Bi<sub>4</sub>Sn<sub>2</sub>In<sub>5</sub> (P2/m, No. 10) / GGA-PBEsol / electronic DOS in a window of about ±0.4 eV centered on the Fermi energy 0.516 states/eV per atom
Mn<sub>3</sub>BaO<sub>6</sub> (C2/m, No. 12), N<sub>O</sub> (site 6 of 7), 1 in 24 / r²SCAN (remark: not the ground state) / electronic DOS in a window of about ±0.4 eV centered on the Fermi energy 0.116 states/eV per atom / spin polarisation in the vicinity of the Fermi level 97.74 % / total spin moment m<sub>s</sub> of the cell 43 μ_B / largest local magnetic moment (spin contribution) 3.393 μ_B
Pt<sub>3</sub>Ti<sub>2</sub>Hf<sub>3</sub> (P6<sub>3</sub>/mcm, No. 193), neutral Va<sub>Pt</sub>, 32-atom cell / GGA-PBEsol / electronic DOS in a window of about ±0.4 eV centered on the Fermi energy 1.007 states/eV per atom
SnInNi<sub>6</sub> (P-6m2, No. 187), neutral B<sub>i</sub>, 24-atom cell / vdW-DF2 / electronic DOS in a window of about ±0.4 eV centered on the Fermi energy 0.718 states/eV per atom
IrMoSi (Pnma, No. 62), As<sub>Si</sub>, 1 in 8 / GGA-PBEsol / electronic DOS in a window of about ±0.4 eV centered on the Fermi energy 0.691 states/eV per atom
Mo<sub>3</sub>VNb (C2/c, No. 15), Fe<sub>Mo</sub> (next to 7 Mo, 6 Nb and 1 V), 1 in 18 / HSE / electronic DOS in a window of about ±0.4 eV centered on the Fermi energy 0.466 states/eV per atom
MnFeZrSi2 (I-4m2, #119) / HSE / electronic DOS in a window of about ±0.4 eV centered on the Fermi energy 0.289 states/eV per atom / spin polarisation in the vicinity of the Fermi level -12.21 % / largest local magnetic moment (spin contribution) 3.433 μ_B
Ti<sub>9</sub>Ge<sub>2</sub>Te<sub>16</sub> (Cm, No. 8), close pair / rVV10 / electronic DOS in a window of about ±0.4 eV centered on the Fermi energy 0.601 states/eV per atom / E<sub>int</sub> of the pair (< 0 for attraction) 0.019 eV
monoclinic WP<sub>2</sub>, Sc<sub>W</sub>, 25% Sc / WC (remark: doubtful: the average over energy may be far from the value at the Fermi level itself, and can even change the other way) / electronic DOS in a window of about ±0.4 eV centered on the Fermi energy 0.292 states/eV per atom
BaPdBiSb (P21/m) / optPBE-vdW / electronic DOS in a window of about ±0.4 eV centered on the Fermi energy 0.415 states/eV per atom
Sc2TiRh5B2 (P4/mbm) / r2SCAN+SOC / electronic DOS in a window of about ±0.4 eV centered on the Fermi energy 0.270 states/eV per atom
rock-salt CdO, Lu<sub>Cd</sub>, 12.5% Lu / AM05 / electronic DOS in a window of about ±0.4 eV centered on the Fermi energy 0.075 states/eV per atom
zeta-Sn<sub>3</sub>Cu<sub>10</sub> (P6<sub>3</sub>/m, No. 176) / GGA-PBEsol / electronic DOS in a window of about ±0.4 eV centered on the Fermi energy 0.229 states/eV per atom
Hf8C3N2 (C2/m), neutral Hf vacancy (next to 3 C and 1 N), 26-atom cell / r2SCAN+SOC / electronic DOS in a window of about ±0.4 eV centered on the Fermi energy 0.373 states/eV per atom
Al<sub>4</sub>Ni<sub>5</sub>Sc (P4/mmm, No. 123), Cu<sub>Ni</sub> (14-fold site), 1 in 20 / rev-vdW-DF2 / electronic DOS in a window of about ±0.4 eV centered on the Fermi energy 0.490 states/eV per atom
AgLa<sub>4</sub>Mg<sub>3</sub> (P4/mmm, No. 123) / GGA-PBEsol / electronic DOS in a window of about ±0.4 eV centered on the Fermi energy 1.021 states/eV per atom